When a V_Mn^{0} center in AuMn (space group No. 221) (supercell of 32 atoms) is calculated with DFT (r2SCAN), the density of states within about 0.4 eV of the Fermi level is 0.430 states/eV per atom, the spin polarisation near the Fermi level is -1.34 %, the net spin moment of the cell is 4.251 μB and the largest spin moment on one atom is 4.196 μB. When the (11-20) surface of CaIn2 (space group No. 194) (film thickness 7.3 Å) is calculated with DFT (PBEsol), the mean distance to the nearest neighbour is 3.081 Å, the distance between the film's outermost nuclei is 5.234 Å and the shortest distance between two atoms is 2.942 Å. When Sc6AlInN8 (space group P2/m) is calculated with PET-OMat-S (machine-learned potential), the volume is 11 Å³ per atom. When the (110) surface of NaCr2S4 (space group No. 10) (film thickness 6.0 Å) is calculated with DFT (PBE), the surface energy is 0.4 J/m². When the (010) surface of Li2AgCl3 (space group No. 71) (film thickness 10.5 Å) is calculated with DFT (PBEsol), the ionization potential is 5.8 eV. We ran DFT (r2SCAN) on the (101) surface of tetragonal YBa2Cu3O6 (space group P4/mmm) (11.1 Å film) and found that its surface energy is 1.1 J/m². When the (010) surface of NbVO5 (space group No. 8) (film thickness 9.2 Å) is calculated with hybrid DFT (HSE06), the calculated band gap is 3.2 eV. When Pb substituting for Ga (next to 3 P and 1 Sb) in In2Ga2PSb3 (space group R3m) (25% Pb) is calculated with DFT (PBEsol), the lattice constant a is 4.446 Å, the lattice constant c is 43.34 Å, the mean distance from the doped site to its 4 nearest neighbours is 2.767 Å and the change in volume per atom is 5.254 %. We ran rev-vdW-DF2 on SnGeSe2 (space group No. 11) and found that its lattice constant a is 4.415 Å, its lattice constant b is 4.053 Å, its lattice constant c is 11.43 Å, its density is 5.674 g/cm³, its mean distance to the nearest neighbour is 2.652 Å and its β of the conventional cell is 90.75 °. When the (010) surface of Cs2Rb (space group No. 69) (film thickness 18.9 Å) is calculated with DFT (PBEsol), the work function is 2.1 eV. We ran DFT (PBEsol) on the (110) surface of Heusler MnFe2Si (film thickness 7.8 Å) (remark: doubtful) and found that its density of states within about 0.2 eV of the Fermi level is 0.983 states/eV per atom, its spin polarisation near the Fermi level is 47.84 % and its largest spin moment on one atom is 2.692 μB. We ran DFT (r2SCAN) on Ge7Si5 (space group R3) and found that its energy of formation is 0.0 eV per atom. We ran DFT (PBE) on a Co_Ni^{0} center in Co2NiSi6 (space group No. 164) (supercell of 36 atoms) (remark: doubtful) and found that its density of states within about 0.4 eV of the Fermi level is 0.253 states/eV per atom. When a Ga_P^{0} center (site 2 of 5) in In4GaP5 (space group No. 8) (30-atom supercell, elemental reference states) is calculated with DFT (LDA) (remark: doubtful: it includes the strain energy of another functional's geometry), the defect formation energy is 2.0 eV. We ran PET-OMAD-S+D3(BJ) (machine-learned potential) on Zn2SnGeN4 (space group No. 7) and found that its shear modulus (Hill average) is 76.81 GPa, its Young's modulus (Hill average) is 199.2 GPa, its Poisson's ratio (Hill average) is 0.297, its longitudinal speed of sound in a polycrystal is 6.403 km/s, its transverse speed of sound in a polycrystal is 3.441 km/s and its elastic Debye temperature is 498.2 K. We ran DFT (PBE) on HgZnS2 (space group R3m) and found that its volume is 23 Å³ per atom. When S substituting for Se in CuSe2 (space group Pa-3) (12.5% S) is calculated with DFT (PBEsol), the density of states within about 0.4 eV of the Fermi level is 0.562 states/eV per atom. We ran DFT (PBE) on the (110) surface of Ti2GaAl (space group P4/mmm) (4.0 Å film) and found that its work function is 4.0 eV. When a 2D sheet of Hf2TiS6 (space group No. 12) (2-layer stack) is calculated with DFT (PBEsol), the calculated smallest direct gap is 0.494 eV. When an As_Sb^{0} center (next to 2 Al and 2 B) in BAlSbAs (space group No. 1) (supercell of 48 atoms) is calculated with AM05, the calculated gap between filled and empty levels is 0.149 eV. When a 2D sheet of antimony selenide (space group No. 62) (1-layer) is calculated with PBE+D3(BJ), the cleavage energy is 0.5 J/m². When the (010) surface of TiGeSi (space group No. 15) (film thickness 8.3 Å) is calculated with DFT (LDA), the calculated band gap is 0.0 eV. We ran DFT (r2SCAN) on a neutral Zn-on-Mg antisite in Mg3ZnO4 (space group Pm-3m) (32-atom cell, from the pure elements) (remark: doubtful: it includes the strain energy of another functional's geometry) and found that its defect formation energy is 3.0 eV. We ran DFT (LDA) on the (110) surface of half-Heusler MgCuSn (film thickness 6.6 Å) and found that its work function is 4.4 eV.